- Ag2GaAlSe4 (I-4), (1 0 2) face: r2SCAN surface energy 0.43 J/m2
- Zr2NiAl3 (R-3m), (01-15) face: r2SCAN surface energy 2.02 J/m2
- Zr2Si (I4/mcm), (1 1 2) face: r2SCAN surface energy 2.15 J/m2
- Ti6In2O (C2/m), (1 1 0) face: r2SCAN surface energy 1.70 J/m2